Simulation summary

## CH4N2S [Pmc21], at 2 GPa
r2SCAN+D3(BJ) results
computed band gap E$_{g}$: 3.49 eV

## Hf$_{2}$VSe$_{4}$Te$_{2}$ [C2/m, No. 12]
v2-sregTM results
total magnetic moment per atom: 0.16 μB per atom